Calculated properties

ordered Mg2PtIn0.5Al0.5 (P-6m2) / PET-OMAD-S (machine-learned potential) / enthalpy of formation -0.60 eV/atom
Cd5SeTe4 (R3m), -3% biaxial strain in the (0001) plane, other dimensions held / r²SCAN (remark: without LO-TO splitting) / highest Γ-point phonon frequency 197 cm-1